Simulation summary

Crystal  Case  Functional  Remark  ⁶⁷Zn quadrupolar coupling constant C_Q [MHz]
a-InGaZnO₄ obtained at a quenching rate of 3 K ps⁻¹  Zn atom (bonded to 4 O at 1.97 to 2.07 Å), sample 1, generated by quenching, no defect introduced  HSE06 on r2SCAN geometries  such values missed their lab check; a learned potential made the glass  -16.4